* the gas-phase protolysis Ga(CH3O)2F + CH3OH → Ga(CH3O)3 + HF: ωB97X-D3(BJ) length of the newly formed Ga–O bond in the first product 1.77 Å, Mayer's bond order for the new gallium-oxygen bond in the first-listed product 1.11, Hirshfeld charge of Ga in the first product 0.69 e, H-F bond length in the second product (bond formed by the reaction) 0.93 Å, H–F Mayer bond order in the second product (new bond) 0.97